Simulation summary

r2SCAN predicts that an In atom (bonded to 6 O; 3.25 Å from the defect) at an O vacancy (charge +2; the missing O was bonded to 3 Ga; nearest metals Ga at 1.7 Å, Ga at 2.1 Å, Ga at 2.7 Å, Ga at 2.7 Å and In at 3.3 Å) in a-InGaZnO4 obtained at a quenching rate of 3 K ps⁻¹ (remark: such values missed their lab check, which had only other elements; a learned potential made the glass; includes a lasting rearrangement of the glass) has a quadrupole coupling constant C_Q of ¹¹⁵In of -138 MHz and a ηQ of 0.45.